First-principles data

crystal & case & theory & remark & result \\
\hline
α-cristobalite SiO2(101) with 4.9 F per nm² & etch step (*O)3SiF + COF2(g) → (*O)2SiF2 + *OCOF (COF2 breaking the Si-O back bond), 1.63 nm² cell & transition-state theory on RPBE//r2SCAN+rVV10 & r2SCAN+rVV10 missed its lab check on barriers & log10 of the reaction rate per free site in s⁻¹ from the gas phase at 1 Torr and 25 °C -39.5; log10 of the reaction rate per free site in s⁻¹ from the gas phase at 1 Torr and 250 °C -22.2; log10 of the reaction rate per free site in s⁻¹ from the gas phase at 1 Torr and 600 °C -12.8 \\
amorphous In-Ga-Zn oxide (In:Ga:Zn = 2:1:1) & Ga atom (bonded to 4 O at 1.83 to 1.91 Å), defect-free, quenched sample 4 & r2SCAN with semicore states & such values missed their lab check; a learned potential made the glass & ⁷¹Ga quadrupole coupling C_Q (eQV_zz/h) 19.4 MHz \\
Cp(ads) → cyclo[CCHCHCHCH](ads) + H(ads) on the Al-terminated (100) surface of RuAl & - & RPBE//rev-vdW-DF2 & - & activation barrier relative to the adsorbed reactant 1.62 eV \\
pre-reactive complex for gas-phase ligand exchange between BBr3 and AlCl3 to form BBr2Cl and AlBrCl2 & singlet & PW6B95-D3(BJ)//ωB97X-D3(BJ) & not checked against measurements & relative enthalpy at 298 K (vs. separated reactants) -34.8 kJ/mol \\
amorphous In-Ga-Zn oxide (In:Ga:Zn = 1:1:4) & Zn atom (bonded to 5 O at 1.92 to 2.38 Å), defect-free, quenched sample 2 & r2SCAN with semicore states & such values missed their lab check; a learned potential made the glass & ⁶⁷Zn NMR quadrupolar coupling parameter C_Q -16.5 MHz \\
amorphous mixed oxide of indium, gallium and zinc in the atomic proportions 1:4:1 & Ga atom (bonded to 4 O; 3.90 Å from the defect) (the higher in coupling of 2 such) at an O vacancy holding one H (charge -1; as H on metal; the missing O was bonded to 3 Ga; nearest metals Ga at 1.5 Å, Ga at 1.6 Å, Ga at 2.1 Å, Ga at 2.7 Å and Ga at 3.4 Å) & DFT (r2SCAN) & such values missed their lab check; a learned potential made the glass; metals trap two of the electrons, and in HSE06 such forms are almost never as stable as charge +1 & ⁷¹Ga quadrupole coupling C_Q (eQV_zz/h) 22.8 MHz; quadrupolar asymmetry 0.42 \\
1L WS2 covered by amorphous HfO2 & Hf atom (bonded to 6 O at 1.96 to 2.17 Å; 5.2 Å into the amorphous HfO2 from the interface) in a stack & PBEsol ΔSCF on HSE06+D3(BJ) geometries & atoms' shifts narrowly missed their lab check; one small model of the interface; the frozen core made Hf's shifts 21% too large in test molecules & core-level shift (CLS) of Hf 4f from its mean binding energy at interior sites of the amorphous HfO2 -0.30 eV; initial-state Hf 4f core-level shift with respect to the average line position inside the a-HfO2 -0.35 eV; final-state part of the Hf 4f CLS (vs. a-HfO2 interior mean) 0.05 eV \\
Al(C2H5)3* → Al(C2H5)2* + C2H5* on Al/Sc-terminated Al3Sc(111) with 10.3 Sc/nm² preadsorbed & 1.16 nm² cell & harmonic transition-state theory on optB88-vdW//rev-vdW-DF2 & the same calculation in rev-vdW-DF2 missed its lab check on clean surfaces' barriers; the surface itself rearranges; the saddle has no imaginary mode on a rigid slab; the program warned about an electronic state; may be too fast, as any rise to the separated fragments isn't counted & log10 k_fwd (s⁻¹) at 200 °C 7.4; log10 k_fwd (s⁻¹) at 300 °C 8.6; log10 k_fwd (s⁻¹) at 400 °C 9.4 \\